When ThSiSe [I4/mmm] is calculated with DFT (r2SCAN), the V/N is 23.7 Å^3/atom.
We ran HSEsol on Ti$_2$MoAl$_2$ [C2/m] and found that its calculated energy gap is 0.00 eV.
We ran DFT-PBEsol on Cs$_4$TlCl$_5$ [I4] and found that its lowest zone-center optical phonon frequency (negative if imaginary) is 34.08 1/cm, its relative permittivity ε$_r$ (electronic contribution, averaged over directions) is 2.780, its static refractive index n(0) averaged over directions is 1.667 and its optical birefringence (extraordinary minus ordinary) is -0.003.
We ran DFT-PBEsol on Hg$_3$NCl$_3$ [Pm] (remark: doubtful: two programs disagree under PBEsol) and found that its relative permittivity ε$_r$ (electronic contribution, averaged over directions) is 5.857 and its static refractive index n(0) averaged over directions is 2.420.